| Crystal | Space group | System | Functional | Formation energy [eV] |
|---|---|---|---|---|
| tetragonal NbRuPt2 | P4/mmm, No. 123 | Nb_Ru⁰, relative to the pure elements, supercell of 32 atoms | DFT-r2SCAN | -0.1 |
| rhombohedral GeSi15 | R3, No. 146 | V_Si⁰ (site 6 of 7), in the silicon-rich limit, using a cell of 32 atoms | DFT-r2SCAN | 2.2 |